Simulation summary

r²SCAN gives an O atom (bonded to 2 In and 2 Zn; 3.91 Å from the defect) at interstitial H (charge -1; as H on metal; nearest metals In at 1.9 Å, In at 1.9 Å, Ga at 2.8 Å, Ga at 2.9 Å and In at 3.2 Å) in amorphous In-Ga-Zn oxide (In:Ga:Zn = 4:2:3) (remark: not checked against measurements; a learned potential made the glass; usually not the lowest form at this charge; without the cell's charged background, about 0.2 eV higher per unit of positive charge; with the core hole its sign may differ) an initial-state O 1s core-level binding energy shift relative to the O average in the defect-free film of -0.21 eV and an initial-state oxygen 1s core-electron binding energy minus that of the same atom without the defect of -0.37 eV.
PBE0-D3(BJ)//ωB97X-D3(BJ) predicts that gaseous FeCl(CO)4 (name: tetracarbonylchloroiron) (remark: not checked against measurements; the double hybrid and the other functionals disagree) has a vertical electron affinity (VEA) of 1.69 eV, an EA_adiab of 2.48 eV and a vertical electron detachment energy of the anion of 3.36 eV.
HSE06 gives a nickel atom occupying a silicon lattice site (Ni<sub>Si</sub>) in 4H-carborundum (2b site, CN = 4 (C), d<sub>avg</sub> = 1.89 Å) (remark: less sure for a partly filled d or f shell; the host's gap may be too narrow; this method missed its lab check) a (+/0) charge transition level above the VBM of 0.41 eV, a (+/0) charge transition level below the CBM of 2.73 eV, a (0/-) charge transition level above the VBM of 0.85 eV, a (0/-) charge transition level below the CBM of 2.29 eV, a (-/2-) charge transition level above the VBM of 2.28 eV and a (-/2-) charge transition level below the CBM of 0.86 eV.
PW6B95-D3(BJ)//ωB97X-D3(BJ) predicts that gaseous RhOCl(CO)2 (remark: the singlet is spin-contaminated, so the true gap may be twice this) has a relative energy of the singlet (triplet taken as zero) of 28.9 kJ/mol.